Computed values

At the r²SCAN on HSE06 geometries level, the Al<sub>Si</sub>-Al<sub>Si</sub> associate in 4H-silicon carbide (4H polytype, charge -1, spin 1/2, on the hexagonal site of Si and the hexagonal site of Si, about Cs symmetry, nucleus: C with 3 Si at 1.85 to 1.87 Å and 1 Al at 2.01 Å, 3.14 Å from the atom with the most spin, mean of 2 alike) (remark: in a test radical the isotropic part was over 25% off the all-electron value) shows an A<sub>iso</sub>(¹³C) of 25.0 MHz and a ¹³C anisotropic hyperfine parameter b (A∥ = a + 2b) of 15.4 MHz.

At the r²SCAN on HSE06 geometries level, Al on C's site next to a vacancy of C in C in Fd-3m (charge 0, spin 1/2, about Cs symmetry, nucleus: C with 3 C at 1.51 to 1.53 Å and 1 Al at 1.98 Å, 4.04 Å from the atom with the most spin) (remark: in a test radical the isotropic part was over 25% off the all-electron value) shows an A<sub>iso</sub>(¹³C) of 65.2 MHz and a ¹³C anisotropic hyperfine parameter b (A∥ = a + 2b) of 19.5 MHz.

According to PBEsol on HSE06 geometries, B on Al's site next to C on N's site in wurtzite AlN in P63mc (charge 0, spin 1/2, about C1 symmetry, nucleus: C with 1 B at 1.65 Å and 3 Al at 2.00 to 2.10 Å, part of the defect and with the most spin) has an A<sub>iso</sub>(¹³C) of 34.1 MHz, a ¹³C anisotropic hyperfine parameter b (A∥ = a + 2b) of 49.1 MHz and a spin-up minus spin-down electron count in the atom's Voronoi cell of 0.550 electrons.

According to HSE06, the Si<sub>N</sub>-C<sub>N</sub> associate in beta-silicon nitride (charge -1, spin 1/2, on the N site with 3 Si at a mean 1.73 Å and the N site with 3 Si at a mean 1.73 Å, about C1 symmetry, nucleus: C with 4 Si at 1.82 to 1.95 Å, part of the defect, 3.37 Å from the atom with the most spin) (remark: this charge is never the stable one) has an A<sub>iso</sub>(¹³C) of 79.1 MHz, a ¹³C anisotropic hyperfine parameter b (A∥ = a + 2b) of 6.15 MHz, a spin-up minus spin-down electron count in the atom's Voronoi cell of 0.084 electrons, a s-orbital spin population in the atom's PAW sphere of 0.011 electrons and a PAW-sphere p spin population of the atom of 0.032 electrons.